Crystal, Space group, System, Functional, Remark, Result
NbSe2, P63/mmc, "As substituting for Nb (AsNb) (site 1 of 2), 1/12 substitution", r²SCAN, -, DOS within ~0.4 eV of E_F 0.594 states/eV per atom
Al3MoTi4, P4/mmm, "Hg substituting for Al (HgAl) (site 2 of 3), 1/12 substitution", GGA-PBEsol, -, DOS within ~0.4 eV of E_F 0.796 states/eV per atom
Ga3V5, I-4m2, "neutral Ga vacancy defect (Va_Ga) (next to 2 Ga and 10 V), 32-atom supercell", GGA-PBEsol, -, DOS within ~0.4 eV of E_F 0.847 states/eV per atom
Al4Np, Imma, -, HSE, not the ground state, DOS within ~0.4 eV of E_F 0.294 states/eV per atom; spin polarization ratio near the Fermi energy -0.48 %; largest on-site spin moment 3.585 Bohr magnetons
Mg15Si, P-6m2, "neutral Si interstitial (Si_i), 48-atom supercell", LDA, -, DOS within ~0.4 eV of E_F 0.401 states/eV per atom
Pt2Ru3, I4/mmm, -, GAM, -, DOS within ~0.4 eV of E_F 1.243 states/eV per atom
Mg2ScZn, F-43m, "neutral Sc vacancy defect (VSc), 32-atom supercell", r²SCAN, -, DOS within ~0.4 eV of E_F 0.435 states/eV per atom
Ta6W5Mo, Immm, -, HSE, -, DOS within ~0.4 eV of E_F 0.650 states/eV per atom